Computed values

orthorhombic CdTi₂ (space group Fmmm, orthorhombic) / PBEsol+DMFT / max. long-lived d moment (PM state) 0.136 μ_B / maximum equal-time d-shell moment 1.698 μ_B / mass enhancement m*/m 1.208
BaFe2Si2N (space group I4/mmm) / PBEsol+DMFT / max. long-lived d moment (PM state) 1.171 μ_B / maximum equal-time d-shell moment 2.039 μ_B / mass enhancement m*/m 2.915